Simulation summary

## cubic Rb3SbTe4 (I-43m)
HSE06 results
density: 4.144 g/cm³
mean distance to the nearest neighbour: 3.073 Å
lattice constant a: 8.930 Å
mean distance from the Sb site to its 4 nearest neighbours: 2.728 Å

## monoclinic Co-Ir compound Co5Ir2 (C2/m)
GGA-PBEsol results
density: 14.22 g/cm³
mean distance to the nearest neighbour: 2.499 Å
lattice constant a: 7.962 Å
lattice constant b: 3.546 Å
lattice constant c: 5.673 Å
β of the conventional cell: 97.86 °